Computed values

compound & space group & method & near-Fermi-level density of states (DOS, window half-width ≈ 0.2 eV) [states/eV per atom] & average v$_{F}$ [10⁵ m/s] & near-E$_{F}$ spin polarization [%] & maximum local spin moment [μ_B] \\
\hline
TiCo$_{2}$In & Fm$\bar{3}$m & OFR2 & 0.396 & 3.856 & 72.42 & 0.732 \\